At the HSEsol level, MnTe [#225] (remark: not the ground state) shows a magnetization M of 2.48 μ_B/atom.

According to DFT (PBEsol), MnNi2Zn [#47] (sheared by +4.5% between the [010] and [100] axes) has a magnetization M of 1.09 μ_B/atom.

According to DFT (PBEsol), InGaTe2 [I222] (-4.5% biaxial strain in the (001) plane, other dimensions held) has a calculated energy band gap of 0.00 eV.

According to PBE+D3, LaGaO3 [#74] (-0.75% uniaxial strain parallel to [001]) has an electron band mass of 0.39 m₀.

According to DFT (PBE), ordered Mg0.4Zn0.6Te [#160] has a cell volume per atom of 31.5 Å^3/atom.

At the DFT (r2SCAN) level, MoTiCN [Pm] shows a density of 6.996 g/cc, a mean nearest-neighbour distance of 2.090 Å, a lattice parameter along the a axis of 5.250 Å, a lattice parameter b of 3.028 Å, a cell parameter along the c axis of 5.380 Å and a cell angle beta (conventional cell) of 109.5 °.

At the DFT (LDA) level, ordered Sn0.25Ge0.75 [#115] shows a DOS within ~0.2 eV of E_F of 0.044 states/eV per atom.

At the DFT (PBE) level, ordered Zn2Sb0.5As0.5 [#99] shows a DOS within ~0.2 eV of E_F of 0.349 states/eV per atom.

According to DFT (PBE), Cu2InGaO4 [#164] has a VRH shear modulus G of 41.57 GPa, a polycrystalline Young's modulus (Hill) of 112.7 GPa, an elastic constant C11 of 171.4 GPa, an elastic constant C12 of 78.04 GPa and an elastic constant C13 of 94.73 GPa.

At the optB88-vdW level, TiPd2Ag [Fm-3m] (remark: doubtful: it includes the strain energy of another functional's geometry) shows a formation energy from the elements of -0.32 eV atom⁻¹.

According to HSEsol, TiWO5 [#26] has a calculated energy band gap of 1.94 eV.

According to DFT (PBE), MgCuF4 [#65] has a DOS within ~0.2 eV of E_F of 0.554 states/eV per atom, an electron spin polarization in an energy window around E_F of -100 % and a maximum local spin moment of 0.747 μB.